{"formula": "F", "sg": "R-3m", "xc": "r2SCAN+D3(BJ)", "remark": "without LO-TO splitting", "maximum zone-center phonon frequency (no LO-TO splitting) [1/cm]": 1036}
{"formula": "FrKI2", "sg": "#166", "xc": "PET-MAD-S 1.6 (machine-learned potential)", "remark": "without LO-TO splitting", "maximum zone-center phonon frequency (no LO-TO splitting) [1/cm]": 100}